Computed values

r2SCAN meta-GGA predicts that H at the coherent Ir(111)/Ru(0001) interface (area per solute 0.77 nm², surface cell ratio 1:1, relative rotation 0°, residual Ru strain 0.5% / 0.5%) (remark: this method missed its lab check; an idealized interface, with no sites tried inside the Ru; the conductor would break within itself first) has a Rice-Wang change in work of separation per solute atom, solute on the Ir fracture surface (negative if embrittling) of -1.25 eV and a work of separation with solute minus that without, per area (solute on the Ir side of the fracture) of -0.26 J/m^2.
r2SCAN+rVV10 predicts that one N2 molecule in Si$_{36}$F$_{8}$O$_{68}$ model of FSG (SiOF) containing 7 atom % F (transition state at a single cell's bottleneck: centre to nearest atom of the empty glass 2.09 Å, ring composition 11 Si and 11 O, shortest guest–glass separation N···O 2.66 Å) (remark: the glass is a bond-switching model) has a net Bader charge on the molecule of -0.01 e, an intramolecular bond distance of 1.112 Å, a largest single-atom displacement of the glass network of 0.72 Å and a strain energy E$_{strain}$ of the host glass of 0.36 eV.
rev-vdW-DF2//r2SCAN+rVV10 gives the reaction HfCp(OMe)3 → C8H13HfO3* + H* (by C-H scission; HfCp(OMe)3 = (cyclopentadienyl)trimethoxohafnium) on bare Cu(111) (0.88 nm² cell) (remark: r2SCAN+rVV10 missed its lab check on barriers; crowded by its periodic images) an E$_{TS}$ − E$_{IS}$, with the adsorbed state as initial state (IS) of 1.23 eV and a transition-state energy referenced to the reactants at infinite separation of 0.41 eV.
r2SCAN meta-GGA predicts that the Si$_{In}$ defect in c-In$_{2}$O$_{3}$ (In site with S$_{6}$ symmetry, charge state +1) has an off-center displacement of Si of 0.00 Å.
r2SCAN+rVV10 gives HfCl4 adsorbed on a full inhibitor layer of benzenethiol (bound by PhSH + OH* → C6H5S* + H2O; 4.2 per nm²), less one molecule per cell, on amorphous HfO$_{2}$ surface with an OH density of 6.7 nm⁻² (in-plane cell area 1.19 nm²) (remark: one patch of a glass that a learned potential made) a shortest distance from the molecule's Cl to the surface's Hf of 2.83 Å, a d(Hf_mol···S_inh), shortest of 2.78 Å, a shortest distance from the molecule's Hf to the surface's O of 2.17 Å, a h(Hf) of the precursor above the uppermost heavy atom of the unperturbed layer of -3.5 Å and a Bader charge of the adsorbate of -0.16 e.
LAK + a wind-force scattering model predicts that the jump of one host Si atom into a neighboring Si vacancy in CaSi2 [R-3m] (3.87 Å jump with fractional vector 0, 1, 0, from the 6c Si site whose nearest neighbor is Si at 2.43 Å to an equivalent one) (remark: the same calculation in r2SCAN missed its lab check; the scattering model may not suit this case; may be far off, as the crystal has few carriers; the jump passes through an intermediate minimum) has a wind effective valence times resistivity, K, with the current parallel to the atomic jump (negative sign for a wind force along the electron flow) of -161 μΩ-cm.
RPBE on r2SCAN+rVV10 geometries gives a short-circuited Al(111)/wurtzite Al$_{0.67}$Sc$_{0.33}$N(0001)/Al(111) capacitor (8 cation planes thick, ordered alloy with zigzag chains of the rarer cation, fcc Al strained to fit the film, abrupt single-domain model, with 1/3 N removed for each outermost cation at its top interface, polarized toward the top interface) (remark: not checked against measurements; an electrode reconstructed; an electrode reconstructed in the reference capacitor; includes any change in the interface's reconstruction) an energy change from the stoichiometric interface (relative to N2 at 0 K, uncorrected) of 3.13 eV per N removed.
r2SCAN meta-GGA predicts that rhodium interstitial in amorphous Ta$_{75}$Si$_{25}$ (initially placed in the largest voids and relaxed, averaged over sites) (remark: not checked against measurements; a learned potential made the glass) has a solution energy with bulk rhodium as the reference state of -0.12 eV.
harmonic transition-state theory on RPBE//rev-vdW-DF2 predicts that the decomposition of SiHCl$_{3}$* to SiCl$_{3}$* + H* over silicon-terminated tetragonal MoSi$_{2}$(112) with preadsorbed oxygen (12.1 atoms/nm²) (slab cell with a surface area of 1.24 nm²) (remark: the surface itself rearranges; the layer rearranges into a lower form than its reference; the layer has a lower arrangement that the search missed; may include a further rebuilding of the surface; only an estimate, as no saddle converged) has a lg(k$_{rev}$/s⁻¹) at 300 °C, site-normalised, unit coverages of -0.8.
rev-vdW-DF2 gives tricarbonyl(2,3-dimethylbutadiene)ruthenium adsorbed on bare W(110) (non-dissociative adsorption, θ = 0.88 nm⁻²) (remark: the same calculation in r2SCAN+rVV10 missed its lab check; at best metastable, as a reacted form is lower in r2SCAN+rVV10) an adsorption energy E$_{ads}$ (negative = exothermic) of -5.09 eV.
transition-state theory on r2SCAN+rVV10 gives the reaction C4H9S* → C4H8 + SH* at a full inhibitor layer of butanethiol (bound by BuSH + NH2* → C4H9S* + NH3; 3.4 per nm²) on Si(100)-(2×1) surface with one NH$_{2}$ and one H per dimer and all NH$_{2}$ groups aligned on one side of the row (in-plane cell area 1.18 nm²) (remark: this method missed its lab check on layers' densities and losses) a log10(net TOF / s⁻¹) at 150 °C, without competing reactions of -14.4, a log10(net TOF / s⁻¹) at 250 °C, without competing reactions of -8.9, a log10(net TOF / s⁻¹) at 350 °C, without competing reactions of -5.1 and a log10(net TOF / s⁻¹) at 450 °C, without competing reactions of -2.3.
transition-state theory on r2SCAN+rVV10 predicts that (cyclopentadienyl)tris(dimethylamido)hafnium adsorbed on a full inhibitor layer of trimethylamine (bound by NMe3 → C3H8N* + ½ H2; 3.2 per nm²) on bare Ru(0001) (1.57 nm² cell) (remark: not checked against measurements; with estimated vibrations) has an Arrhenius E$_{a}$ for molecular desorption at 250 °C of 0.76 eV, a log10 of the prefactor of molecular desorption in s⁻¹ at 250 °C of 19.1, a log10(k$_{des}$/s⁻¹) for molecular desorption at 150 °C of 10.0, a log10(k$_{des}$/s⁻¹) for molecular desorption at 250 °C of 11.8 and a log10(k$_{des}$/s⁻¹) for molecular desorption at 350 °C of 12.9.